Calculated properties

1. InGaZnO4 in a low-density amorphous state at 5.53 g/cm³, In atom (neighbours O at 2.03, 2.08, 2.18 and 2.23 Å; H at 1.94 Å; nearest metal In at 3.06 Å; 1.94 Å from the defect) at an O vacancy holding one H (charge +1; as H on metal; the missing O was bonded to 4 In; nearest metals In at 2.2 Å, In at 2.3 Å, In at 2.5 Å, In at 2.5 Å and Ga at 3.5 Å): HSE06 on r2SCAN geometries (remark: such values missed their lab check, which had only other elements; a learned potential made the glass) ¹¹⁵In quadrupolar coupling constant C_Q -256 MHz, EFG asymmetry parameter η 0.82